Computed values

r2SCAN gives Ru replacing Ga in 3C-GaP (charge state +1) a distance from Ru to P (the 4 nearest P) of 2.27 Å and a stretching force constant between Ru and P (the 4 nearest P) of 10.0 eV/Å².